Computed values

## Co3FeMo (space group #1)
CHGNet 0.3.0 (machine-learned potential) results
remark: doubtful: the cell and its end members may not have kept one structure
mixing energy relative to MoFe4 and MoCo4 in the I4/m structure: 23.00 meV atom⁻¹